DFT results

RPA@PBEsol gives Cu5Si [C2/m] (remark: doubtful: it includes the strain energy of another functional's geometry) a formation energy per atom of -0.04 eV per atom.
HLE17 predicts that Au3BiTe4 [C2/m] has an electronic DOS in a window of about ±0.2 eV centered on the Fermi energy of 0.307 states/eV per atom.
HSE06 hybrid DFT gives HfSTe [P2_1/m] a calculated energy gap of 0.29 eV.
r²SCAN+D3(BJ) predicts that tetragonal CHN [I4mm] (under an applied pressure of 2 GPa) has an average volume per atom of 10.9 Å^3/atom.
r2SCAN meta-GGA gives Cr3GaTiSe8 [R3m] (spins parallel) a largest on-site spin moment of 3.100 μB.
PBEsol+SOC gives LaCo2Ga [P6_3/mmc] a magnetization M of 0.30 μB/atom.
rVV10 gives C4Cl6 [R-3m] (under an applied pressure of 4.5 GPa) a calculated Eg (direct) of 3.282 eV.
r2SCAN meta-GGA predicts that Si2CSn [Ama2] has an average volume per atom of 17.2 Å^3/atom.